Simulation summary

Within r2SCAN+rVV10, C on the Mg site in ordered Mg0.5Zn0.5Se [P-4m2] (ordered alloy) (remark: this charge state isn't settled) is found to have a d_min(C–Se), q = -2 of 1.82 Å and an off-center displacement of C (charge state -2) of 3.00 Å.